Simulation summary

- RuAl [Pm-3m], (210) surface, unreconstructed, vicinal to (110), lowest-energy edge termination in PBEsol at midway chemical potentials, whose least coordinated atom is Al with 8 neighbours, with 0.5 more Al atoms per period than the crystal and its terraces would have: RPBE on rescaled PBEsol geometries (remark: not checked against measurements) surface energy (chemical potentials midway between the pure elements' limits) 1.79 J/m²
- a free-standing (001) film of 6 cation layers cut from β (C2/m) Ga2O3, indexed on a 12.2 × 3.0 × 5.8 Å cell, 2×1 cell, with 2 HF taken up on each face per 37 Å² cell: r2SCAN on r2SCAN+rVV10 geometries (remark: not checked against measurements) surface energy (mean of both faces, relative to the crystal and free HF at 0 K) -0.49 J/m², energy relative to the bulk β (C2/m) phase and free HF at 0 K -94.7 meV per cation, adsorption energy per HF relative to the bare film (negative if favorable) -2.444 eV
- antipolar Pbca HfO2 (001) slab in vacuum (4 cation layers), 10.0 x 5.2 x 5.0 Å reference cell for hkl, uncovered surfaces: r2SCAN on r2SCAN+rVV10 geometries (remark: not checked against measurements) surface energy (mean of both faces) 1.92 J/m², ΔE vs. bulk monoclinic (P21/c) 823.4 meV per cation, energy of the uncleaved crystal above the bulk monoclinic phase (space group P21/c) 44.1 meV per cation, abs. face-to-face vacuum-level offset 0.00 eV
- a free-standing (11-20) film of 6 cation layers cut from α (corundum, R-3c) Al2O3, indexed on a 4.8 × 4.8 × 13.0 Å cell, with 4 HF taken up on each face per 36 Å² cell: r2SCAN+rVV10 (remark: not checked against measurements) surface energy (mean of both faces, relative to the crystal and free HF at 0 K) -1.31 J/m², energy relative to bulk corundum (α phase, R-3c) and isolated HF at 0 K -241.6 meV per cation, adsorption energy per HF relative to the bare film (negative if favorable) -2.130 eV
- vacuum-separated Hf0.5Zr0.5O2 (112) slab containing 8 cation planes and constructed from the tetragonal structure (space group P42/nmc), indices based on a 3.6 × 3.6 × 5.2 Å unit cell, layered Hf/Zr ordering, 3 adsorbed HCl per face, 37 Å² surface cell: PBEsol on r2SCAN+rVV10 geometries (remark: not checked against measurements; it may have no barrier to the lower form; only metastable) surface energy (mean of both faces, relative to the crystal and free HCl at 0 K) -0.29 J/m², energy with respect to the bulk monoclinic (P21/c) phase and isolated HCl at 0 K 22.8 meV per cation
- (0001) Ni2Al3 surface [P-3m1, trigonal], outer planes as cut: Al/Ni/Al/Ni at depths of 0.0/1.0/1.7/2.4 Å, axes: 4.0 × 4.0 × 4.9 Å: RPBE//rev-vdW-DF2 (remark: not checked against measurements) surface energy 1.57 J/m²
- unsupported 5-cation-layer (111) slab cleaved from ferroelectric o-ZrO2 (Pca21), polar c axis, 1 O replaced by N on the positive surface and as many H⁺ adsorbed on the negative surface per 46 Å² cell: r2SCAN+rVV10 (remark: not checked against measurements) surface energy (mean of both faces, relative to the crystal and free NH3 and H2O at 0 K) 1.69 J/m², ΔE vs. bulk m-phase (P21/c) and free NH3 and H2O at 0 K 516.8 meV per cation, energy of the uncleaved crystal above the bulk monoclinic phase (space group P21/c) 34.8 meV per cation, per-pair energy of placing charges on the bare film's surfaces by reaction with NH3 and elimination of H2O (negative means energetically favourable) 0.565 eV
- scandium trialuminide (Al3Sc) [Pm-3m, cubic], (211) facet, outer planes as cut: Al2/AlSc/Al2/AlSc at depths of 0.0/0.8/1.7/2.5 Å: optB88-vdW//rev-vdW-DF2 (remark: not checked against measurements) surface energy (at mid-range chemical potentials) 1.45 J/m²
- a free-standing (001) film of 6 cation layers cut from anatase (I41/amd) TiO2, 2×2 cell, with 3 HF taken up on each face per 57 Å² cell: LDA on r2SCAN+rVV10 geometries (remark: not checked against measurements) surface energy (mean of both faces, relative to the crystal and free HF at 0 K) -0.35 J/m², adsorption energy per HF relative to the bare film (negative if favorable) -1.993 eV
- (111) CuAl surface [C2/m, monoclinic], outer planes as cut: AlCu/Cu/Al2/Cu2 at depths of 0.0/0.3/1.1/1.4 Å, axes: 12.1 × 4.1 × 6.9 Å: optB88-vdW//rev-vdW-DF2 (remark: not checked against measurements) surface energy 1.42 J/m²
- a free-standing (110) film of 10 cation layers cut from rock salt (Fm-3m) MgO, 2×2 cell, with 7 H2O taken up on each face per 50 Å² cell: LDA on r2SCAN+rVV10 geometries (remark: the same calculation in r2SCAN+rVV10 missed its lab check) surface energy (mean of both faces, relative to the crystal and free H2O at 0 K) -1.81 J/m², adsorption energy per H2O relative to the bare film (negative if favorable) -1.926 eV
- a free-standing (11-20) film of 10 cation layers cut from wurtzite (P63mc) GaN, with 4 H2O taken up on each face per 29 Å² cell: r2SCAN+rVV10 (remark: this method missed its lab check) surface energy (mean of both faces, relative to the crystal and free H2O at 0 K) -1.56 J/m², adsorption energy per H2O relative to the bare film (negative if favorable) -1.677 eV